melt-quenched amorphous Co74Fe11Y10B5
functional: r2SCAN
remark: a learned potential made the glass; this method failed its lab check
vibrational thermal conductivity at 300 K: 0.77 W/(m K)